DFT results

| Crystal | System | Functional | Remark | Result |
|---|---|---|---|---|
| clean p(2×2)-reconstructed Si(100) surface with asymmetric dimers | band of the symmetric C-H stretch of CH3 bonded to N (the lower in wavenumber of 2 such; 3 modes per cell) at the reacting site after the step Hf(NEtMe)4 → Hf(NEtMe)3* + NEtMe*, 1.2 nm² cell | r2SCAN+rVV10 | the product may have lower forms | intensity-weighted band center in the harmonic approximation 2937 1/cm; anharmonic vibrational frequency in the Morse approximation 2804 1/cm; harmonic frequency ω of the deuterated analog (D for H) 2111 1/cm |
| a-SiO2 surface at a coverage of 4.1 OH/nm² | band of the Si-O stretch of OH bonded to Si (mixed with the motion of the slab's own bonds; one mode per cell) at the reacting site after the step O-H* + SiPh(OMe)3 → O-SiPh(OMe)2* + MeOH, 1.5 nm² cell | r2SCAN+rVV10 | such values missed their lab check in r2SCAN+rVV10; one small patch, and a learned potential made the glass; the product may have lower forms | wave number (harmonic) 967 1/cm; harmonic frequency ω of the deuterated analog (D for H) 979 1/cm |